Computed values

* NiGeO2 (space group P1), pressurized to 4 GPa: SOGGA11-X (remark: doubtful) computed E_gap 2.08 eV
* Ca2Ta2O7 (space group Fd-3m), +2% (001) biaxial strain: HSE06 computed E_gap 3.68 eV